Calculated properties

sinoite (Si₂N₂O), iron-on-silicon substitution, charge +1, spin 3/2, about C1 symmetry, nucleus: Si with 1 O at 1.61 Å and 3 N at 1.71 to 1.76 Å, 2.99 Å from the atom with the most spin by PBEsol on HSE06 geometries (remark: the ground state is unsure; the isotropic part lacks core polarization) => isotropic part of the ²⁹Si hyperfine tensor -4.54 MHz, anisotropic ²⁹Si hyperfine constant b (A∥ = a + 2b) -0.87 MHz
amorphous HfO₂ with 6.7 OH per 100 Å² of surface, methoxo(methyl)bis(methylcyclopentadienyl)hafnium adsorbed on a full inhibitor layer of acetylacetone (enol) (bound by Hacac + OH* → C5H7O2* + H2O; 3.3 per nm²), A = 1.19 nm² per cell by transition-state theory on r²SCAN+rVV10 (remark: not checked against measurements; one patch of a glass that a learned potential made; with estimated vibrations) => activation energy for molecular desorption from the Arrhenius equation at 250 °C 0.63 eV, log10 of the frequency factor for molecular desorption in s⁻¹ at 250 °C 18.8, base-10 logarithm of the rate constant for desorption of the intact molecule in s⁻¹ at 150 °C 11.2, base-10 logarithm of the rate constant for desorption of the intact molecule in s⁻¹ at 250 °C 12.7
SiF on Si-terminated C54 TiSi₂(111) with 17.6 preadsorbed Si atoms per nm², in-plane cell area 1.36 nm² by optB88-vdW//rev-vdW-DF2 (remark: the same calculation in rev-vdW-DF2 missed its lab check on clean surfaces; the surface itself rearranges; the layer rearranges into a lower form than its reference; the layer has a lower arrangement that the search missed; the search may have missed a lower arrangement of the layer) => ΔEf (vs. HF(g), SiH₄(g), H₂(g)) -1.78 eV
hydrogenated amorphous silicon carbonitride (a-SiCN:H, 21 at.% H, Si₄₆N₃₂C₂₆H₂₈ cell), reaction Si-C + HF → Si-F + H-C of one molecule with one Si-C bond, for one 1.96 Å bond picked to give a low-energy transition state, where C bonded to 4 Si (at 85°, 110° and 132° to the bond) is displaced from Si bonded to 1 N and 3 C by rev-vdW-DF2 on r²SCAN+rVV10 geometries (remark: not checked against measurements; the glass is a bond-switching model; this glass's gap and easiest reactions may be those of defects) => E(pre-reaction complex) − E(empty glass) − E(free molecule) -0.72 eV